Simulation summary

MgNbCoIr (space group F-43m) | DFT (r2SCAN) | Bader partial charge averaged over Mg sites: 1.60 e | Bader partial charge averaged over Nb sites: 1.23 e | Bader partial charge averaged over Co sites: -0.55 e | Bader partial charge averaged over Ir sites: -2.28 e
LiYb2F7 (space group Cmm2) | DFT (r2SCAN) | Bader partial charge averaged over Li sites: 0.93 e | Bader partial charge averaged over Yb sites: 2.36 e | Bader partial charge averaged over F sites: -0.81 e
Y3NiAl5 (space group P-62m) | DFT (r2SCAN) | Bader partial charge averaged over Y sites: 1.50 e | Bader partial charge averaged over Ni sites: -1.98 e | Bader partial charge averaged over Al sites: -0.50 e
Rb3IO5 (space group Cmcm) | DFT (r2SCAN) | Bader partial charge averaged over Rb sites: 0.87 e | Bader partial charge averaged over I sites: 3.42 e | Bader partial charge averaged over O sites: -1.21 e
Pr4Si2O7Se3 (space group I41/amd) | DFT (r2SCAN) | Bader partial charge averaged over Pr sites: 2.12 e | Bader partial charge averaged over Si sites: 3.31 e | Bader partial charge averaged over O sites: -1.61 e | Bader partial charge averaged over Se sites: -1.27 e
TaNi12Ga3 (space group P4/mmm) | DFT (r2SCAN) | Bader partial charge averaged over Ta sites: 1.36 e | Bader partial charge averaged over Ni sites: -0.23 e | Bader partial charge averaged over Ga sites: 0.45 e
Bi14MoO24 (space group P1) | DFT (r2SCAN) | Bader partial charge averaged over Bi sites: 1.92 e | Bader partial charge averaged over Mo sites: 2.64 e | Bader partial charge averaged over O sites: -1.23 e
Au2Sb (space group Cmcm) | DFT (r2SCAN) | Bader partial charge averaged over Au sites: -0.31 e | Bader partial charge averaged over Sb sites: 0.62 e
Ce2Tc2Ge2C (space group C2/m) | DFT (r2SCAN) | Bader partial charge averaged over Ce sites: 1.52 e | Bader partial charge averaged over Tc sites: -0.09 e | Bader partial charge averaged over Ge sites: -0.76 e | Bader partial charge averaged over C sites: -1.33 e
KSc2F7 (space group Cmmm) | DFT (r2SCAN) | Bader partial charge averaged over K sites: 0.92 e | Bader partial charge averaged over Sc sites: 2.27 e | Bader partial charge averaged over F sites: -0.78 e
Tb5Si3C (space group P63/mcm) | DFT (r2SCAN) | Bader partial charge averaged over Tb sites: 1.52 e | Bader partial charge averaged over Si sites: -1.87 e | Bader partial charge averaged over C sites: -1.98 e
NaIO2F2 (space group Cmcm) | DFT (r2SCAN) | Bader partial charge averaged over Na sites: 0.91 e | Bader partial charge averaged over I sites: 2.82 e | Bader partial charge averaged over O sites: -1.13 e | Bader partial charge averaged over F sites: -0.74 e